Computed values

DFT-PBEsol predicts that randomly distributed Ag_Ir substitutional defects in Ir (Fm$\bar{3}$m) (defect-to-lattice-site ratio 2.9:100) has a smallest nearest-neighbour separation between silver atoms of 2.69 Å, a shortest Ag–Ir distance of 2.70 Å and a smallest nearest-neighbour separation between iridium atoms of 2.63 Å.